{"formula": "disilicon dinitride oxide (Si2N2O)", "case": "primary Si recoil, sinoite structure (c < b < a), 3 N and 1 O neighbours, 200-atom cell, 0 K, knock-on about 3° from the line of one bond, heading away from that neighbour, 68° from a bonded-neighbour direction, polar angle 81° from c, line of flight 1.6 Å from the N atom 0.7 Å ahead", "xc": "r2SCAN molecular dynamics", "max. KE of any other atom (E_PKA = 24.8 eV) [eV]": 4.4, "max. KE of any other atom (E_PKA = 29.7 eV) [eV]": 6.1, "max. KE of any other atom (E_PKA = 35.7 eV) [eV]": 4.5, "max. KE of any other atom (E_PKA = 39.1 eV) [eV]": 2.3, "max. KE of any other atom (E_PKA = 42.8 eV) [eV]": 2.7}
{"formula": "hexagonal aluminum nitride (AlN)", "sg": "P6_3mc", "case": "primary Al recoil, wurtzite, PKA coordinated by 4 N, 192-atom box at 0 K, initial velocity along [-0.52 1 -0.48 0.13], 41° from the closest bond, line of flight 0.4 Å from the Al atom 3.1 Å in front", "xc": "r2SCAN molecular dynamics", "max. KE of any other atom (E_PKA = 11.9 eV) [eV]": 2.6, "max. KE of any other atom (E_PKA = 14.3 eV) [eV]": 2.9, "max. KE of any other atom (E_PKA = 17.2 eV) [eV]": 3.2, "max. KE of any other atom (E_PKA = 20.6 eV) [eV]": 3.4, "max. KE of any other atom (E_PKA = 24.8 eV) [eV]": 3.6, "max. KE of any other atom (E_PKA = 29.7 eV) [eV]": 4.8}
{"formula": "BN", "sg": "F-43m", "case": "recoiling B atom, bonded to 4 N, 184-atom cell at 0 K, kicked about 3° off [111], 3° from pointing at a bonded neighbour, on a line that passes 0.1 Å from the N atom 1.6 Å ahead", "xc": "r2SCAN molecular dynamics", "max. KE of any other atom (E_PKA = 42.8 eV) [eV]": 30.3}
{"formula": "InGaAs2", "case": "primary In recoil, ZB with CuAu ordering, 4 As nearest neighbours, 144-atom cell, 0 K, PKA direction ~3° off [111], 2° off the nearest-neighbour bond, straight-line miss distance 0.1 Å at the As atom 2.6 Å ahead", "xc": "r2SCAN molecular dynamics", "max. KE of any other atom (E_PKA = 6.91 eV) [eV]": 4.6, "max. KE of any other atom (E_PKA = 8.29 eV) [eV]": 5.7, "max. KE of any other atom (E_PKA = 9.95 eV) [eV]": 7.1, "max. KE of any other atom (E_PKA = 10.9 eV) [eV]": 7.8, "max. KE of any other atom (E_PKA = 11.9 eV) [eV]": 8.7}
{"formula": "hexagonal silicon carbide (SiC)", "sg": "P6_3mc", "case": "primary Si recoil, polytype 4H, site: one of the inequivalent positions, coordination: 4 C, cell: 192 atoms at 0 K, recoil direction: [1 -0.61 -0.39 0.7], angle to bonded-neighbor direction: 33°, impact parameter: 0.7 Å to Si lying 3.0 Å ahead", "xc": "r2SCAN molecular dynamics", "max. KE of any other atom (E_PKA = 35.7 eV) [eV]": 6.5, "max. KE of any other atom (E_PKA = 42.8 eV) [eV]": 8.3, "max. KE of any other atom (E_PKA = 51.4 eV) [eV]": 11.1, "max. KE of any other atom (E_PKA = 61.6 eV) [eV]": 14.6, "max. KE of any other atom (E_PKA = 74 eV) [eV]": 18.9, "max. KE of any other atom (E_PKA = 81 eV) [eV]": 21.4}
{"formula": "cubic aluminum arsenide (AlAs)", "sg": "F-43m", "case": "primary As recoil, T = 0 K, 144 atoms, CN = 4 (Al), initial velocity along [0.32 -0.48 1], 26° off the PKA→bonded neighbor vector, impact parameter b = 1.1 Å to Al 2.2 Å ahead", "xc": "r2SCAN molecular dynamics", "max. KE of any other atom (E_PKA = 18.8 eV) [eV]": 6.1, "max. KE of any other atom (E_PKA = 20.6 eV) [eV]": 6.7}
{"formula": "aluminium fluoride (AlF3)", "case": "primary Al recoil, α-AlF3 structure, struck atom bonded to 6 F, 176-atom cell, T = 0 K, recoil along [1 -0.81 -0.19 0.09] (four-index hexagonal axes), 38° off the nearest bond vector, passing 1.0 Å from the F atom 3.4 Å ahead", "xc": "r2SCAN molecular dynamics", "max. KE of any other atom (E_PKA = 11.9 eV) [eV]": 2.7, "max. KE of any other atom (E_PKA = 14.3 eV) [eV]": 3.3, "max. KE of any other atom (E_PKA = 17.2 eV) [eV]": 3.8, "max. KE of any other atom (E_PKA = 20.6 eV) [eV]": 4.4, "max. KE of any other atom (E_PKA = 24.8 eV) [eV]": 5.1, "max. KE of any other atom (E_PKA = 29.7 eV) [eV]": 5.6}